[r2SCAN meta-GGA] N1 W2 (Pmmn): ΔEf = -0.2 eV/atom [measured: N1 W2 (Fm-3m): formation enthalpy = -17 kcal/mol, or -0.246 eV/atom (298 K)]
[GGA-PBEsol] Mg1 O3 Pt1 (Cmcm): lowest zone-center optical phonon frequency (negative if imaginary) = 88.78 cm⁻¹, average high-frequency dielectric constant = 7.101, directionally averaged long-wavelength refractive index = 2.665
[r2SCAN meta-GGA] SiGe (Imm2), at 2 GPa: longest Si–neighbour distance in the first coordination sphere = 2.406 Å, ΔV/V = -2.428 %
[MACE-MPA-0 (machine-learned potential)] Ag3 Au1 S2 (R3̄m): ΔEf = -0.1 eV/atom
[HSE06 hybrid DFT] CaGa3Al (I4mm), at 4 GPa: calculated band gap = 0.0 eV
[LDA (VWN)] Ir4 Pt1 (I4/m): N(E) within ~0.4 eV of EF = 1.075 states/eV per atom
[GGA-PBEsol] B1 Cu1 Hg2 S4 (I4̄), -0.75% uniaxial strain along [100]: energy relative to the unstrained structure = 0.185 meV atom⁻¹, uniaxial stress (+ tensile, − compressive) = -0.420 GPa
[r2SCAN meta-GGA] Na1 S1 Te1 Y1 (R3m): ΔEf = -1.8 eV/atom
[MACE-MPA-0 (machine-learned potential)] Ba2 Cr1 Nb1 O2 S4 (I4/mmm) (remark: not the ground state): V/N = 20 Å³ per atom
[DFT-LDA] In3 Ir2 Mg3 Ru1 (P6̄2m): ΔEf = -0.1 eV/atom
[GGA-PBEsol] Na2H4O2BrI (Pmm2): V/N = 17 Å³ per atom
[r2SCAN meta-GGA] HfTiCN (P-6m2): ab-plane electron-phonon resistivity at 300 K = 54.83 micro-ohm cm, c-axis electron-phonon resistivity at 300 K = 31.24 micro-ohm cm, λep = 0.615, electron mean free path λ (300 K) = 4.504 nm
[optPBE-vdW] CaSn2 (P-3m1), +4.5% uniaxial strain along [11-20]: V/N = 31 Å³ per atom
[MACE-MPA-0 (machine-learned potential)] Ge1 Hf1 O8 Sn2 (Cmm2) (remark: without LO-TO splitting): highest phonon wavenumber at q = 0 (without LO–TO splitting) = 750 cm⁻¹
[TASK] Cd4 S2 Sn1 Te3 (R3m): hole effective mass mh* harmonically averaged over directions = 0.400 mₑ
[MACE-MPA-0 (machine-learned potential)] Al3 Ga1 La4 (Cm) (remark: doubtful: the cell and its end members may not have kept one structure): mixing enthalpy with respect to Cmcm LaGa and Cmcm LaAl = -0.739 meV atom⁻¹